We ran DFT-r2SCAN on B2 CuPd in Pm-3m and found that its avg. imaginary dielectric constant from band-to-band transitions (800–2500 nm) is 22.9, its spectrally averaged (700–1350 nm) volume-normalised absorption of a small nanosphere in water is 5.6 μm² per μm³ and its spectrally averaged (400–700 nm) volume-normalised absorption of a small nanosphere in water is 19.0 μm² per μm³.
When N2SiTi4 in Cmcm is calculated with DFT-r2SCAN, the avg. imaginary dielectric constant from band-to-band transitions (800–2500 nm) is 40.6, the spectrally averaged (700–1350 nm) volume-normalised absorption of a small nanosphere in water is 5.3 μm² per μm³ and the spectrally averaged (400–700 nm) volume-normalised absorption of a small nanosphere in water is 16.3 μm² per μm³.